Computed values

Compound, Symmetry, Case, experiment, Method, Result
Pb₄MgSnTe₆, P3̄m1, in the unit cell of Pb₄CdSnTe₆, -, MACE-MPA-0 (machine-learned potential), compression modulus 38 GPa
Ba₂ZrPbO₆, P4/mmm, -, -, DFT (r2SCAN), electron effective mass 0.22 mₑ
Hf₂Ti₂AlN₃, P6₃/mmc, "biaxial ε∥ = -2%, (0001) plane", -, DFT (r2SCAN), mean atomic volume 12 A^3/atom
AgCu2Sn, Pm, -, -, PET-MAD-S 1.6 (machine-learned potential), mean atomic volume 16 A^3/atom
betaII-Li₃VO₄, -, "biaxial ε∥ = +0.75%, (001) plane", -, DFT-PBEsol, longest V–X distance (X = first-shell neighbor) 1.722 Å; lattice strain Δd/d0 of the (001) planes -0.727 %
chalcopyrite ZnSnAs2, I-42d, -, "transverse speed of sound 2.49 km/s, Debye temperature 270 K (from elastic constants)", PET-OMat-S (machine-learned potential), elastic stiffness coefficient c44 37.01 GPa; Poisson's ratio νH in the Hill approximation 0.270; longitudinal acoustic velocity (polycrystalline average) 4.080 km/s; transverse acoustic velocity vT in polycrystalline form 2.290 km/s; Debye characteristic temperature from elastic data 255.1 K
Cs₄MgAs₂Cl₁₂, R3̄m, -, -, HSE06@PBE, calculated energy band gap 4.1 eV
BiAlO₃, P6₃/mmc, -, -, DFT-PBEsol, calculated Eg (direct) 1.494 eV
MgLa₂TiO₆, P2₁/c, +2% [100] uniaxial strain, -, hybrid DFT (HSE06), calculated energy band gap 4.7 eV
ordered Sn₀.₅Ge₀.₅O₂, Cmmm, sheared by +1.8% between the [001] and [010] axes, -, DFT-PBE, strain energy Es 0.788 meV/atom; shear stress τ 1.240 GPa
delta-Pd₂Al₃, P3̄m1, -, -, DFT-PBEsol, formation energy per atom -0.8 eV per atom
CdBr₂, -, sheet, -, PBEsol+D3, ionization energy 7.1 eV